cubic nickel monoaluminide (Pm-3m), crystal surface cut parallel to the (5 -1 1) plane, unreconstructed, vicinal to Al-ended (100), third lowest-energy edge termination in PBEsol at midway chemical potentials, whose least coordinated atom is Al with 4 neighbours, with 1 more Al atom per period than the crystal and its terraces would have by RPBE on rescaled PBEsol geometries (remark: not checked against measurements) → surface energy (chemical potentials midway between the pure elements' limits) 2.2 J/m²